First-principles data

Crystal & Space group & Theory & Volume [Å³ per atom] \\
\hline
C14H20Br2O2 & P21/c & r²SCAN+rVV10 & 9 \\